DFT results

With HSE06, we obtain for Cr on La's site in hexagonal La2O3 (P-3m1) (net spin 5 μB at charge -2 and 4 μB at charge -3) (remark: one charge is never the lowest (negative U); the spin is unsure; it has rearranged away from the named sites; the host also self-traps holes; such energies were too low in their lab check) a vertical emission energy if radiative (hole capture at charge -3) of 3.83 eV.
With r²SCAN+rVV10//rev-vdW-DF2, we obtain for the reaction MoH2(EtCp)2* + O* → MoH2(EtCp)* + cyclo[C(CH2CH3)(O)CHCHCHCH]* on Mo(110) precovered with 9.1 O per nm² (lateral cell area: 1.75 nm²) (remark: the same calculation in rev-vdW-DF2 missed its lab check on clean surfaces' barriers; an adsorbate's ring lies on the surface, and has nearly left its metal; the barrier may be too low, as DFT didn't follow the whole path; DFT didn't follow the whole path) an activation barrier from the separately adsorbed reactants of 1.95 eV.
With rev-vdW-DF2//r²SCAN+rVV10, we obtain for the reaction SiH3* → SiH2* + H* (decomposition of an adsorbed fragment; the group's H moves to a surface Ga atom that is two bonds from its site, and its Si atom bonds to a surface As atom that is three or more bonds from its site) at two bonded surface atoms (Ga-SiH3 and As-H) on otherwise unpassivated GaAs(110) surface (lateral cell area of 1.35 nm²) (remark: not checked against measurements) a reaction energy of 0.20 eV and a reaction energy (to the product, at the best site found) of 0.08 eV.
With r²SCAN, we obtain for an In atom (bonded to 5 O; to 6 O without the defect; 3.42 Å from the defect) at an O vacancy (charge +2; the missing O was bonded to 3 In; nearest metals In at 2.1 Å, In at 2.5 Å, In at 2.8 Å, Zn at 3.0 Å and Zn at 3.3 Å) in indium zinc oxide (amorphous, 2 In per 1 Zn) (remark: not checked against measurements; a learned potential made the glass; includes a lasting rearrangement of the glass; without the cell's charged background, about 0.2 eV higher per unit of positive charge; with the core hole its sign may differ) an initial-state In 1s binding-energy shift (relative to its element's mean in the defect-free film) of 0.27 eV and an initial-state In 1s binding-energy shift (relative to the same atom without the defect) of 0.07 eV.
Calculations on a Ta atom (in Cl4Ta; bonded to 4 Cl, and to O of the surface) of the adsorbed product of the step O-H* + TaCl5 → O-TaCl4* + HCl on amorphous Ta$_2$O$_5$ surface with OH at an areal density of 4.7 nm⁻² (θ = 0.79 nm⁻²) with PBEsol ΔSCF on r²SCAN+rVV10 geometries (remark: its lab check passed, but had no case like this; one small patch, and a learned potential made the glass; the surface is metastable, as it has a lower form; its calibration, in a metal, may not carry over; the product may have lower forms; less sure for a transition metal in a compound) yield a core-level Ta 4f7/2 binding energy (from the vacuum level of the adsorbate-free surface, calibrated to one measured line) of 30.78 eV.
Calculations on the dissociation of Al(CH$_3$CH(CH$_2$)CH$_3$)F$_2$* into Al(CH$_3$CH(CH$_2$)CH$_3$)F* and F* on Al-terminated Ni$_2$Al$_3$(10$\bar{1}$1) with rev-vdW-DF2 (remark: this method puts whole depositions too far uphill) yield a reaction energy (each species adsorbed separately) of 0.37 eV.
With RPBE ΔSCF on r²SCAN+rVV10 geometries, we obtain for a surface Ni atom (bonded to 4 Si, and to N of the adsorbate; 0.3 Å above the adsorbate-free surface's top heavy atom) beside reacted Ta(NMe2)5 (split into C8H24N4Ta (on Ni and Si) and C2H6N (on Ni and Si)) on pristine NiSi(010) in the Pnma setting with b as the smallest lattice parameter (θ = 0.44 nm⁻²) (remark: its lab check passed, but had no case like this; the thin slab distorts; the surface is metastable, as it has a lower form; its calibration, in a metal, may not carry over; other products may be lower) a core-level Ni 2p3/2 binding energy (from the Fermi level, calibrated to one measured line) of 852.79 eV.
Calculations on Ni (Fm-3m) (in tension along [111], other stresses relaxed) with PBEsol (remark: past the first instability in PBEsol) yield a magnetic moment (per 1-atom cell, at 15% tensile strain) of 0.64 μB, a magnetic moment (per 1-atom cell, at 17.5% tensile strain) of 0.64 μB, a magnetic moment (per 1-atom cell, at 20% tensile strain) of 0.64 μB, a magnetic moment (per 1-atom cell, at 22.5% tensile strain) of 0.64 μB, a magnetic moment (per 1-atom cell, at 25% tensile strain) of 0.65 μB and a magnetic moment (per 1-atom cell, at 27.5% tensile strain) of 0.65 μB.